First-principles data

r2SCAN on HSE06 geometries gives a Ca–Sn defect pair (Ca_{Ga}–Sn_{Ga}) in wurtzite GaN (charge +1, spin 1/2, about C1 symmetry, nucleus: Ga with 4 N at 1.92 to 1.96 Å, 1.96 Å from the atom with the most spin) a ⁶⁹Ga quadrupolar coupling constant CQ of 18.6 MHz and a ∫(ρ↑ − ρ↓) dV over the atom's Voronoi cell of -0.008 electrons.